Computed values

TS for the homogeneous vapor-phase exchange of ligands that converts RhF6 and Ga(CH3)3 into Rh(CH3)F5 and Ga(CH3)2F, quartet path, step 1 of 2 / ωB97X-D3(BJ) / r_Ga–F (bond formed during the reaction): 2.03 Å / Ga-F Mayer bond order (bond formed by the reaction): 0.33